DFT results

Within transition-state theory on rev-vdW-DF2//r2SCAN+rVV10 (no better than guessing on published processes), the initial uptake of SiH2I2 after the inhibitor butanethiol (100 Pa; a full layer wherever it stays) on clean Cu(111) vs. SiOCH modelled as methylated a-SiO₂ with 2.8 Si-CH₃/nm² and 1.4 OH/nm² (gas-phase precursor at a pressure of 10 Pa) (remark: this method missed its lab check on sticking probabilities; first steps on ideal surfaces, not a film's selectivity; one patch of a glass that a learned potential made; the limits are for a further step that takes 1 s or no time; the slab may have a lower form; this approach missed its lab check on selectivity) is found to have a lower bound on the uptake rate on Cu(111) relative to that on SiOCH at 250 °C, as log10 of -14.8 and an upper limit of the log10 uptake-rate ratio Cu(111)/SiOCH at 250 °C of -12.3.